Computed values

- NiSi in Pnma, MnP-type structure, axes b < a < c, in hydrostatic tension: DFT (PBEsol) (remark: not checked against measurements; not well converged with the k-mesh, so an early peak may not be real; in r2SCAN an instability sets in before the peak) σ_ideal in hydrostatic tension (true stress, first peak) 26.2 GPa, mean linear engineering strain at peak stress 10 %